First-principles data

| Compound | Space group | Case | Theory | Remark | Result |
|---|---|---|---|---|---|
| baddeleyite-type HfO2 | - | complex formed by a N-on-O substitution and a Nb-on-Hf substitution, charge -1, spin 1/2, on the O site with 4 Hf at a mean 2.20 Å, about C1 symmetry, nucleus: N with 1 Nb at 2.12 Å and 3 Hf at 2.12 to 2.17 Å, part of the defect, 2.12 Å from the atom with the most spin | PBEsol on HSE06 geometries | - | ¹⁴N Fermi contact hyperfine constant -1.76 MHz; ¹⁴N anisotropic hyperfine constant b (A∥ = a + 2b) 1.31 MHz; C_Q(¹⁴N) -0.83 MHz; net unpaired spin inside the atomic Voronoi polyhedron 0.024 electrons |
| hexagonal BN | - | complex formed by an Al-on-B substitution and an Al-on-B substitution, at the measured lattice, charge +1, spin 1/2, about C2 symmetry, nucleus: N with 2 B at 1.42 to 1.43 Å and 1 Al at 1.77 Å, 2.63 Å from the atom with the most spin, mean of 2 alike | DD-PBE0 on HSE06 geometries | - | ¹⁴N Fermi contact hyperfine constant 10.3 MHz; ¹⁴N anisotropic hyperfine constant b (A∥ = a + 2b) 4.74 MHz; C_Q(¹⁴N) -1.42 MHz; net unpaired spin inside the atomic Voronoi polyhedron 0.080 electrons |
| GaN | - | W-on-Ga substitution, charge +2, spin 1/2, about Cs symmetry, nucleus: N with 1 W at 1.93 Å and 3 Ga at 2.01 to 2.03 Å, 1.93 Å from the atom with the most spin | DD-PBE0 on HSE06 geometries | - | ¹⁴N Fermi contact hyperfine constant -2.66 MHz; ¹⁴N anisotropic hyperfine constant b (A∥ = a + 2b) 2.26 MHz; C_Q(¹⁴N) 0.70 MHz; net unpaired spin inside the atomic Voronoi polyhedron 0.047 electrons |
| beta-Si3N4 | P63/m | Si on N's site next to Ti on Si's site, charge +2, spin 3/2, on the N site with 3 Si at a mean 1.74 Å, about Cs symmetry, nucleus: N with 3 Si at 1.74 to 1.76 Å and 1 Ti at 2.75 Å, 2.75 Å from the atom with the most spin, mean of 2 alike | PBEsol on HSE06 geometries | the ground state is unsure | ¹⁴N Fermi contact hyperfine constant 5.04 MHz; ¹⁴N anisotropic hyperfine constant b (A∥ = a + 2b) 0.59 MHz; C_Q(¹⁴N) -1.60 MHz; net unpaired spin inside the atomic Voronoi polyhedron 0.043 electrons |
| AlN | - | complex formed by a Sc-on-Al substitution and a Si-on-Al substitution, charge 0, spin 1/2, about C1 symmetry, nucleus: N with 4 Al at 1.86 to 1.90 Å, 3.58 Å from the atom with the most spin | PBEsol on HSE06 geometries | - | ¹⁴N Fermi contact hyperfine constant 39.7 MHz; ¹⁴N anisotropic hyperfine constant b (A∥ = a + 2b) 1.67 MHz; C_Q(¹⁴N) -0.12 MHz; net unpaired spin inside the atomic Voronoi polyhedron 0.055 electrons |
| diamond (C) | - | complex formed by a substitutional N atom and a substitutional N atom, charge +1, spin 1/2, about D3d symmetry, nucleus: N with 3 C at 1.48 Å, part of the defect and with the most spin, mean of 2 alike | DD-PBE0 on HSE06 geometries | - | ¹⁴N Fermi contact hyperfine constant 92.9 MHz; ¹⁴N anisotropic hyperfine constant b (A∥ = a + 2b) 25.6 MHz; C_Q(¹⁴N) -3.22 MHz; net unpaired spin inside the atomic Voronoi polyhedron 0.419 electrons |
| sinoite (Si2N2O) | - | Sc-on-Si substitution, charge 0, spin 1/2, about C1 symmetry, nucleus: N with 3 Si at 1.72 to 1.73 Å, 2.76 Å from the atom with the most spin | HSE06 | - | ¹⁴N Fermi contact hyperfine constant 1.32 MHz; ¹⁴N anisotropic hyperfine constant b (A∥ = a + 2b) 2.29 MHz; C_Q(¹⁴N) -1.90 MHz; electric field gradient asymmetry parameter 0.11; net unpaired spin inside the atomic Voronoi polyhedron 0.039 electrons; net s-electron spin within the atom's projector augmented-wave sphere 0.001 electrons |
| alpha-quartz SiO2 | - | complex formed by a N-on-O substitution and interstitial Li, charge +1, spin 1/2, about C1 symmetry, nucleus: N with 2 Si at 1.72 to 1.73 Å and 1 Li at 2.00 Å, part of the defect and with the most spin | PBEsol on HSE06 geometries | - | ¹⁴N Fermi contact hyperfine constant 18.1 MHz; ¹⁴N anisotropic hyperfine constant b (A∥ = a + 2b) 35.7 MHz; C_Q(¹⁴N) 5.15 MHz; net unpaired spin inside the atomic Voronoi polyhedron 0.785 electrons |
| MgO | - | complex formed by a B-on-Mg substitution and a N-on-O substitution, charge -1, spin 1/2, about Cs symmetry, nucleus: N with 1 B at 1.42 Å and 5 Mg at 2.09 to 2.21 Å, part of the defect, 1.42 Å from the atom with the most spin | r²SCAN on HSE06 geometries | this charge is never the stable one; in a test radical the isotropic part was over 25% off the all-electron value | ¹⁴N Fermi contact hyperfine constant 24.3 MHz; ¹⁴N anisotropic hyperfine constant b (A∥ = a + 2b) 3.24 MHz |